First-principles data

ordered LaPt4CuAl0.5Ga1.5 (Pm) / r²SCAN / density of states within about 0.4 eV of the Fermi level: 0.396 states/eV per atom / energy of mixing from LaPt4CuAl2 and LaPt4CuGa2 in the R-3m structure: -0.754 meV/atom